LiAgF₂ [R3̄m, No. 166] by PBE (remark: without LO-TO splitting) => highest-frequency Γ mode without LO–TO splitting 458 cm-1
Ga5PAs4 [Cm] by r2SCAN => ΔEf -0.47 eV atom⁻¹
SrCuO2 [Cmcm] by PBE => volume per atom 14.7 Å³ per atom
ScInN₂ [R3̄m, No. 166], (112̄0) plane strained biaxially by +2% by PBEsol => strain along the (112̄0) plane normal -1.033 %
AgAl [Pmmn, No. 59], (010) plane strained biaxially by -1.2% by PBEsol (remark: doubtful: it includes the strain energy of another functional's geometry) => total energy per atom referenced to zero strain -3.363 meV per atom
InGa5As6 [R3] by SevenNet-0 (machine-learned potential) => Voigt–Reuss–Hill shear modulus 24.39 GPa, modulus of elasticity (Hill average) 63.62 GPa, C11 86.13 GPa, C12 39.73 GPa, C13 33.23 GPa, C33 103.3 GPa
CoCu [P6̄m2, No. 187], +2% [112̄0] uniaxial strain by CHGNet 0.3.0 (machine-learned potential) => volume per atom 11.5 Å³ per atom
InGa₃Al₃As₇ [Cm, No. 8] by PBE => theoretical band gap Eg 0.88 eV